{"compound": "(100)-oriented Pd2NiF8 surface", "space_group": "C2/m, #12", "system": "8.9 Å film", "method": "HSE06", "remark": "not the ground state; doubtful", "magnetic moment per atom [μB/atom]": 0.2}
{"compound": "(100)-oriented VCu2 surface", "space_group": "I4/mmm, #139", "system": "8.8 Å film", "method": "r²SCAN+D3(BJ)-ATM", "magnetic moment per atom [μB/atom]": 0.3}
{"compound": "(010)-oriented SmNbO4 surface", "space_group": "C2/c, #15", "system": "5.5 Å film", "method": "MVS", "magnetic moment per atom [μB/atom]": 0.8}
{"compound": "Zr6VNiO2", "space_group": "Amm2, #38", "method": "EV93", "magnetic moment per atom [μB/atom]": 0.1}